trigonal ScAl$_6$GaN$_8$ (P3m1, #156), +3.6% uniaxial strain along [0001] by MN15-L -> optical transition energy (median) 8.642 eV
InGa4AlSb6 (Pmm2) by PBEsol -> optical transition energy (median) 2.960 eV
rhombohedral lutetium(III) sulfide (R$\bar{3}$m, #166) by MS2 -> optical transition energy (median) 6.024 eV
cubic xenon (Im$\bar{3}$m, #229) by r2SCAN+D3(BJ) -> optical transition energy (median) 10.70 eV